{"compound": "YbZnSn", "space_group": "P63mc", "system": "element: Zn", "method": "r²SCAN, harmonic", "one-dimensional root-mean-square displacement of zinc at 298 K from r2SCAN [Å]": 0.109}